{"compound": "RuPdCo", "space_group": "No. 156", "method": "TM", "remark": "doubtful: it includes the strain energy of another functional's geometry", "formation energy [eV/atom]": 0.12}
{"compound": "C6H12P2O8", "space_group": "No. 2", "method": "DFT-LDA", "remark": "doubtful: it includes the strain energy of another functional's geometry", "formation energy [eV/atom]": -0.78}
{"compound": "In4AlN4Sb", "space_group": "No. 44", "method": "SevenNet-l3i5 (machine-learned potential)", "formation energy [eV/atom]": -0.09}
{"compound": "Pb4CdTe5", "space_group": "No. 71", "method": "GGA-PBEsol", "formation energy [eV/atom]": -0.34}